formula	system	theory	remark	⁸⁹Y Fermi contact coupling a_iso [MHz]	⁸⁹Y dipolar hyperfine coupling constant T (A∥ = A_iso + 2T) [MHz]
cubic Y2O3	Al–Si complex (Al_Y–Si_Y), charge 0, spin 1/2, on the Y site with 6 O at a mean 2.28 Å and the Y site with 6 O at a mean 2.28 Å, about C1 symmetry, nucleus: Y with 6 O at 2.20 to 2.72 Å, with the most spin	DD-PBE0 on HSE06 geometries	hardly checked against measurements for such a metal; this charge is never the stable one; the orbital term is left out, and may be large; the isotropic part lacks core polarization	-86.0	-4.68